Q: What does SevenNet-0 (machine-learned potential) give for La10N2O4SSe7 (space group Cm)?
A: The shear modulus (Hill average) is 31.14 GPa, the Young's modulus (Hill average) is 80.52 GPa, the highest zone-centre vibration of the computed cell is 461.2 cm⁻¹, the energy of mixing from La5NO2S4 and La5NO2Se4 in the C2/m structure is -4.996 meV/atom, the Poisson's ratio (Hill average) is 0.293 and the longitudinal speed of sound in a polycrystal is 4.204 km/s.

Q: What does HSE06 give for Sn_{Ga} (4-fold site) in AgCa2Ga3Ge4 (space group C222) (1 in 9)?
A: The density of states within about 0.4 eV of the Fermi level is 0.250 states/eV per atom.

Q: What does PBEsol give for CoNi6Pt (space group P-6m2)?
A: The volume is 11.1 Å³/atom.

Task: estimate the PBEsol result for V_{K}⁰ in C4FeK2O4 (space group Fddd) (44-atom cell, from the pure elements).
Answer: formation energy 3.02 eV

Q: What does HSE06 give for P_{S} (site 2 of 3) in a sheet of ordered SnS1.5Te0.5 (1 in 18) (remark: doubtful: it includes the strain energy of another functional's geometry)?
A: The substitution energy is 1.80 eV.

Q: What does r2SCAN give for Ba2H2Se (10-11) (space group P-3m1) (10.4 Å film)?
A: The ionization energy is 3.04 eV.

Q: What does HSE06 give for Ir_{La}⁰ (4-fold site) in AuIrLa3 (space group Cmcm) (30-atom cell)?
A: The density of states within about 0.4 eV of the Fermi level is 0.660 states/eV per atom.

Task: estimate the HSE06 result for ordered Al2Te2.5S0.5 (space group Cm).
Answer: mean distance from S to its 2 nearest neighbours 2.311 Å and mean distance from Te to its 2 nearest neighbours 2.620 Å

Task: estimate the r2SCAN result for PdPtZn4 (1 1 0) (space group C2/m) (13.4 Å film).
Answer: surface energy 1.34 J/m2

Q: What does GAM give for a neutral Pd vacancy (12-fold site) in Y2Pd6B (space group P4/mmm) (36-atom cell)?
A: The density of states within about 0.4 eV of the Fermi level is 0.383 states/eV per atom.

Task: estimate the MACE-MPA-0 (machine-learned potential) result for Sc_{Ti} in Al3Ti (space group C2/m) (1 in 9).
Answer: substitution energy 0.25 eV

Q: What does PBEsol give for NNbTaZr (space group P4mm)?
A: The volume is 15.0 Å³/atom.

Q: What does DSH give for wolframite InTaO4 (space group P2/c)?
A: The calculated band gap is 6.17 eV.

Q: What does HSE06 give for a (10-10)-oriented slab of AlCu2 (about 11 Å thick ({211} on the underlying cubic axes), with Ag for the outermost Al)?
A: The density of states within about 0.2 eV of the Fermi level is 0.225 states/eV per atom.

Q: What does r2SCAN+rVV10 give for GaHgITe (space group P3m1)?
A: The calculated smallest direct gap is 1.237 eV.

Task: estimate the HSE06 result for W substituting for Sc (next to 7 Cu, 6 Sc and 1 Zn) in Sc6Cu5Zn (space group Cmmm) (1 in 18).
Answer: density of states within about 0.4 eV of the Fermi level 0.565 states/eV per atom